Calculated properties

According to r2SCAN+rVV10, the (10-11) surface of BaMg2P2 (space group P-3m1, no. 164) has an ionization energy of 3.79 eV.